First-principles data

Compound	Symmetry	Case	Method	Remark	Result
intermetallic Y2IrNi3	R-3m	Co replacing Ir, site fraction 1/4	BLYP	-	density of states within about 0.4 eV of the Fermi level 0.849 states/eV per atom; spin polarisation near the Fermi level -5.58 %; net spin moment of the cell 0.891 μB; largest spin moment on one atom 0.421 μB
Pt5S2Se3Te5	P3m1	neutral Se antisite on the Pt site (site 2 of 5), 60-atom cell, μ_i = μ_i(pure element)	DFT-LDA	doubtful: it includes the strain energy of another functional's geometry	formation energy 1.3 eV